With DFT (PBEsol), we obtain for D03 Fe3Si a lowest optical phonon at the zone centre (negative if imaginary) of 265.2 cm⁻¹. Calculations on Hg2MgSTe2 in #44 (uniaxial strain ∥ [100]: -1%) with MACE-MPA-0 (machine-learned potential) yield a lowest optical phonon at the zone centre (negative if imaginary) of 16.77 cm⁻¹.